Compound; Symmetry; System; Theory; Result
Pb3ZrTi2O9; Cm; Al on Ti's site, site 2a at 0.31 0 0.82; r2SCAN with HSE06 band edges; "(0/-) thermodynamic transition level above the valence band edge 0.36 eV; (0/-) thermodynamic transition level below the conduction band edge 3.02 eV"
Ga2CaO4; Pna21; point defect Ca_Ga, site 4a at 0.15 0.24 0.35; r2SCAN with HSE06 band edges; "number of unpaired electrons (q = +3) 0.00; number of unpaired electrons (q = +2) 1; number of unpaired electrons (q = +1) 0.00; number of unpaired electrons (q = 0) 1; number of unpaired electrons (q = -1) 0.00"